Simulation summary

crystal	symmetry	method	enthalpy of mixing ΔH<sub>mix</sub> from the Imma end members Zn<sub>2</sub>GeO<sub>4</sub> and Zn<sub>2</sub>SnO<sub>4</sub> [meV per atom]
GeO<sub>8</sub>SnZn<sub>4</sub>	C2/m	HSE06 hybrid DFT	-2.476